Simulation summary

SiMe3(NMe2) adsorbed on fluorinated wurtzite ZnO(10-10), with 11.9 F per nm², coverage 0.75 × 10¹⁴ cm⁻², molecular state by rev-vdW-DF2//r²SCAN+rVV10 (remark: not checked against measurements; the surface is metastable, as it has a lower form; a bond of the surface opens) -> Ead (negative values indicate attraction to the surface) -1.44 eV
Be + V system (two neutral atoms in free space), lowest electronic state found, head-on collision, vs. center-of-mass energy by scalar-relativistic Hartree-Fock (remark: not checked against measurements) -> distance of closest approach at 3000 eV 0.166 angstrom
nitrided SiO2 on Si0.75Ge0.25(110) strained to Si, Si atom (bonded to 1 H at 1.49 Å, 2 Si at 2.33 to 2.36 Å and 1 Ge at 2.38 Å; 0.7 Å into the Si0.75Ge0.25 from the interface) in a stack by HSE06 hybrid DFT (remark: one small model of the interface) -> net charge on Si from ground-state IAO population analysis 0.04 e
bare Al(111), Cl atom (bonded to Al of the surface; Cl-surface Al 2.18 Å) of the adsorbed product of the step MoO2Cl* → MoO2* + Cl* (earlier: MoO2Cl2 dissociates at its bond to Cl), coverage 0.91 per nm² by r²SCAN on r²SCAN+rVV10 geometries (remark: the product may have lower forms) -> initial-state Bader charge of Cl (no core hole) -0.83 e, atoms-in-molecules (AIM) charge on Cl with the core vacancy present and its charge counted -0.10 e, adsorbate's uptake of Bader electrons in response to core ionisation (overstates the charge transfer) 0.31